Calculated properties

Formula, Symmetry, Case, Theory, Remark, Result
diamond-cubic Ge, Fd-3m, "P on Ge's site next to Sn on Ge's site, in its lowest form at each charge", DD-r²SCAN, -, "relaxation volume in charge state +1 with the Fermi level at the valence band maximum 7.7 Å³; ΔV_rel (q = +1, EF = EC) 15.4 Å³; biaxial strain coefficient of the formation energy ((001) plane, tensile strain positive) in charge state +1, Fermi energy at the valence-band maximum -46 meV/%; ∂E_form/∂ε for [110] uniaxial loading with free lateral relaxation, tensile strain positive, charge +1, Fermi energy at the VBM -23 meV/%"
CaF2, Fm-3m, "La on Ca's site next to interstitial H, in its lowest form at each charge", r²SCAN, not checked against measurements, "relaxation volume in charge state 0 13.2 Å³; biaxial strain coefficient of the defect formation energy ((001) plane, tensile positive), lowest value over all orientations, charge state 0 -123 meV/%; largest (most positive or least negative) strain derivative of the formation energy among defect orientations, (001) biaxial tension, q = 0 -97 meV/%; rate of change of the formation energy with uniaxial-stress tensile strain along [110], q = 0, lowest value over orientations -33 meV/%; highest slope of formation energy vs. tensile strain among defect orientations, uniaxial stress along [110], charge 0 -26 meV/%"
monoclinic HfO2, P21/c, "Y on Hf's site next to interstitial Cu, in its lowest form at each charge", HSE, not checked against measurements, "relaxation volume in charge state 0 11.2 Å³; dE_f/dε for biaxial strain in the (001) plane, tension positive, q = 0 -251 meV/%; strain derivative of the defect formation energy under uniaxial tension along [100], charge state 0 -79 meV/%"
4H-CSi, No. 186, "B at the Si position paired with Cl at the C position, lowest-energy configuration for each charge state", r²SCAN, not checked against measurements, "relaxation volume in charge state +1 with the Fermi level at the valence band maximum 4.6 Å³; ΔV_rel (q = +1, EF = EC) 4.9 Å³; biaxial strain coefficient of the formation energy ((001) plane, tensile strain positive) in charge state +1, Fermi energy at the valence-band maximum -190 meV/%; strain derivative of the defect formation energy for uniaxial stress along [100] (tensile strain positive), charge state +1, EF at the VBM, minimum over defect orientations -102 meV/%; maximum strain derivative of the defect formation energy over orientations, uniaxial tension along [100], charge state +1, Fermi level at the VBM -41 meV/%"
wurtzite OZn, No. 186, "Pb at the Zn position, lowest-energy configuration for each charge state", r²SCAN, not checked against measurements, "relaxation volume in charge state +1 with the Fermi level at the valence band maximum 14.4 Å³; ΔV_rel (q = +1, EF = EC) 16.1 Å³; biaxial strain coefficient of the formation energy ((001) plane, tensile strain positive) in charge state +1, Fermi energy at the valence-band maximum -147 meV/%; ∂E_form/∂ε for [100] uniaxial loading with free lateral relaxation, tensile strain positive, charge +1, Fermi energy at the VBM -39 meV/%"
c-Si, -, "B on a lattice site paired with Se on a lattice site, lowest-energy configuration for each charge state", r²SCAN, -, "relaxation volume in charge state 0 -10.8 Å³; dE_f/dε for biaxial strain in the (001) plane, tension positive, q = 0 83 meV/%; rate of change of the formation energy with uniaxial-stress tensile strain along [110], q = 0, lowest value over orientations 25 meV/%; highest slope of formation energy vs. tensile strain among defect orientations, uniaxial stress along [110], charge 0 53 meV/%"
rock-salt TaC, Fm-3m, "Au on Ta's site next to a vacancy of Ta, in the lowest form on its migration path", GGA-PBEsol, a rival form or path lies close; not checked against measurements, V_rel 4.3 Å³
ZB AsGa, -, "As antisite on the Ga site paired with C at the As position, lowest-energy configuration for each charge state", DD-r²SCAN, -, "relaxation volume in charge state +1 with the Fermi level at the valence band maximum -23.6 Å³; ΔV_rel (q = +1, EF = EC) -5.3 Å³; biaxial strain coefficient of the formation energy ((001) plane, tensile strain positive) in charge state +1, Fermi energy at the valence-band maximum 126 meV/%; strain derivative of the defect formation energy for uniaxial stress along [110] (tensile strain positive), charge state +1, EF at the VBM, minimum over defect orientations 60 meV/%; maximum strain derivative of the defect formation energy over orientations, uniaxial tension along [110], charge state +1, Fermi level at the VBM 65 meV/%"
hexagonal GaN, -, "As at the N position paired with Mg at the Ga position, lowest-energy configuration for each charge state", r²SCAN, the pair may not be bound; not checked against measurements, "relaxation volume in charge state -1 with the Fermi level at the valence band maximum 19.1 Å³; ΔV_rel (q = -1, EF = EC) 13.4 Å³; biaxial strain coefficient of the formation energy ((001) plane, tensile strain positive) in charge state -1, Fermi energy at the valence-band maximum -372 meV/%; ∂E_form/∂ε for [100] uniaxial loading with free lateral relaxation, tensile strain positive, charge -1, Fermi energy at the VBM -126 meV/%"
HfSiO4, I41/amd, "P on Si's site next to Y on Hf's site, in its lowest form at each charge", DD-r²SCAN, not checked against measurements, "relaxation volume in charge state -2 with the Fermi level at the valence band maximum 13.9 Å³; ΔV_rel (q = -2, EF = EC) 6.1 Å³; biaxial strain coefficient of the formation energy ((001) plane, tensile strain positive) in charge state -2, Fermi energy at the valence-band maximum -206 meV/%; strain derivative of the defect formation energy for uniaxial stress along [100] (tensile strain positive), charge state -2, EF at the VBM, minimum over defect orientations -101 meV/%; maximum strain derivative of the defect formation energy over orientations, uniaxial tension along [100], charge state -2, Fermi level at the VBM -94 meV/%"
Ti2N, P42/mnm, "interstitial Ar, another low site, Ar next to 8 Ti and 4 N, 1.93 Å from the nearest ideal Ti site", r²SCAN, "rough, from a coarse k-mesh", V_rel 12.9 Å³
monoclinic O2Zr, No. 14, "Sc at the Zr position paired with an O vacancy, lowest-energy configuration for each charge state", HSE, not checked against measurements, "relaxation volume in charge state -1 with the Fermi level at the valence band maximum -1.0 Å³; ΔV_rel (q = -1, EF = EC) -0.4 Å³; biaxial strain coefficient of the formation energy ((001) plane, tensile strain positive) in charge state -1, Fermi energy at the valence-band maximum -47 meV/%; ∂E_form/∂ε for [100] uniaxial loading with free lateral relaxation, tensile strain positive, charge -1, Fermi energy at the VBM -40 meV/%"